compound & system & theory & remark & result \\
\hline
Li atom dissolved interstitially in amorphous NbN & initial guess: largest voids, structure relaxed, mean across sites & PBEsol on r2SCAN geometries & the same calculation in r2SCAN missed its lab check; a learned potential made the glass; some hops don't start from their lowest state; single hops understate the barrier to diffusion & E$_m$ of the easiest single hop 1.37 eV; solution energy at the easiest hop's saddle against bulk Li 0.62 eV \\
Au atom dissolved interstitially in amorphous Hf$_{41}$Si$_{11}$N$_{48}$ & initial guess: largest voids, structure relaxed, mean across sites & DFT (r2SCAN) & this method missed its lab check; a learned potential made the glass; single hops understate the barrier to diffusion & E$_m$ of the easiest single hop 1.54 eV; solution energy at the easiest hop's saddle against bulk Au 1.52 eV \\
Be atom dissolved interstitially in amorphous MoN & initial guess: largest voids, structure relaxed, mean across sites & DFT (r2SCAN) & this method missed its lab check; a learned potential made the glass; single hops understate the barrier to diffusion & E$_m$ of the easiest single hop 0.78 eV \\
Sn atom dissolved interstitially in amorphous MoN & initial guess: largest voids, structure relaxed, mean across sites & DFT (r2SCAN) & this method missed its lab check; a learned potential made the glass; other atoms move most in some hops; some hops don't start from their lowest state; single hops understate the barrier to diffusion & E$_m$ of the easiest single hop 1.89 eV; solution energy at the easiest hop's saddle against bulk Sn 3.40 eV \\
Pt atom dissolved interstitially in amorphous Hf$_{41}$Si$_{11}$N$_{48}$ & initial guess: largest voids, structure relaxed, mean across sites & RPBE on r2SCAN geometries & the same calculation in r2SCAN missed its lab check; a learned potential made the glass; single hops understate the barrier to diffusion & E$_m$ of the easiest single hop 1.26 eV; solution energy at the easiest hop's saddle against bulk Pt 0.50 eV \\
La atom dissolved interstitially in amorphous ZrB$_2$ & initial guess: largest voids, structure relaxed, mean across sites & DFT (r2SCAN) & this method missed its lab check; a learned potential made the glass; other atoms move most in some hops; single hops understate the barrier to diffusion & E$_m$ of the easiest single hop 2.24 eV; solution energy at the easiest hop's saddle against bulk La 4.30 eV \\
Si atom dissolved interstitially in amorphous Ni$_{55}$W$_{45}$ & initial guess: largest voids, structure relaxed, mean across sites & DFT (r2SCAN) & this method missed its lab check; a learned potential made the glass; single hops understate the barrier to diffusion & E$_m$ of the easiest single hop 1.56 eV \\
V atom dissolved interstitially in amorphous TaB$_2$ & initial guess: largest voids, structure relaxed, mean across sites & PBEsol on r2SCAN geometries & the same calculation in r2SCAN missed its lab check; a learned potential made the glass; single hops understate the barrier to diffusion & E$_m$ of the easiest single hop 3.22 eV; solution energy at the easiest hop's saddle against bulk V 2.26 eV \\
W atom dissolved interstitially in amorphous Cu$_{50}$Zr$_{50}$ & initial guess: largest voids, structure relaxed, mean across sites & PBEsol on r2SCAN geometries & the same calculation in r2SCAN missed its lab check; a learned potential made the glass; other atoms move most in some hops; single hops understate the barrier to diffusion & E$_m$ of the easiest single hop 0.93 eV \\
V atom dissolved interstitially in amorphous Ru$_{72}$B$_{28}$ & initial guess: largest voids, structure relaxed, mean across sites & RPBE on r2SCAN geometries & the same calculation in r2SCAN missed its lab check; a learned potential made the glass; single hops understate the barrier to diffusion & E$_m$ of the easiest single hop 1.57 eV \\
Li atom dissolved interstitially in amorphous Ta$_{75}$Si$_{25}$ & initial guess: largest voids, structure relaxed, mean across sites & RPBE on r2SCAN geometries & the same calculation in r2SCAN missed its lab check; a learned potential made the glass; single hops understate the barrier to diffusion & E$_m$ of the easiest single hop 0.78 eV; solution energy at the easiest hop's saddle against bulk Li 2.15 eV \\
V atom dissolved interstitially in amorphous Ni$_{50}$Zr$_{50}$ & initial guess: largest voids, structure relaxed, mean across sites & PBEsol on r2SCAN geometries & the same calculation in r2SCAN missed its lab check; a learned potential made the glass; single hops understate the barrier to diffusion & E$_m$ of the easiest single hop 0.84 eV \\